Calculated properties

Formula, Symmetry, System, Theory, Remark, Result
BaNiSn3, I4mm, r2SCAN structure, r2SCAN + Boltzmann transport with a constant mean free path, "this method missed its lab check; the bands' parts of the mean Hall coefficient nearly cancel, so unequal scattering could change even its sign", "initial slope dρ_H/dB of the ordinary Hall resistivity for B ∥ a at 295 K (negative if electron-like) 1.51 ×10⁻¹⁰ m³/C; normal Hall coefficient at 295 K in a weak magnetic field parallel to c (negative for n-type conduction) 2.69 ×10⁻¹⁰ m³/C; ordinary Hall effect (OHE) coefficient averaged over orientations at 295 K (weak field, negative for electrons) 1.90 ×10⁻¹⁰ m³/C"
LaPbPd, "P-62m, No. 189", r2SCAN structure, LAK + Boltzmann transport with a constant relaxation time, the same calculation in r2SCAN missed its lab check on Hall coefficients for a constant mean free path; so anisotropic that a polycrystal's value can lie far from the mean, "initial slope dρ_H/dB of the ordinary Hall resistivity for B ∥ a at 295 K (negative if electron-like) 4.54 ×10⁻¹⁰ m³/C; normal Hall coefficient at 295 K in a weak magnetic field parallel to c (negative for n-type conduction) -14.0 ×10⁻¹⁰ m³/C; ordinary Hall effect (OHE) coefficient averaged over orientations at 295 K (weak field, negative for electrons) -1.64 ×10⁻¹⁰ m³/C"
Y3Tl5, Cmcm, "r2SCAN structure, axes b < a < c", r2SCAN + Boltzmann transport with a constant relaxation time, this method missed its lab check on Hall coefficients for a constant mean free path; a component's sign depends on the scattering that is assumed, "initial slope dρ_H/dB of the ordinary Hall resistivity for B ∥ a at 295 K (negative if electron-like) -0.524 ×10⁻¹⁰ m³/C; ordinary low-field Hall coefficient R_H for B ∥ b at 295 K (negative for electrons) -7.86 ×10⁻¹⁰ m³/C; normal Hall coefficient at 295 K in a weak magnetic field parallel to c (negative for n-type conduction) -7.28 ×10⁻¹⁰ m³/C; ordinary Hall effect (OHE) coefficient averaged over orientations at 295 K (weak field, negative for electrons) -5.22 ×10⁻¹⁰ m³/C"
GaLi2Pd, "F-43m, No. 216", -, r2SCAN + Boltzmann transport with electron-phonon scattering, this method missed its lab check on Hall coefficients for a constant mean free path, "ordinary Hall coefficient R_0 in the weak-field limit at 295 K (negative for electron-like carriers) 0.795 ×10⁻¹⁰ m³/C; μ_Hall (T = 295 K, e-ph scattering only) 9.2 cm²/(V s)"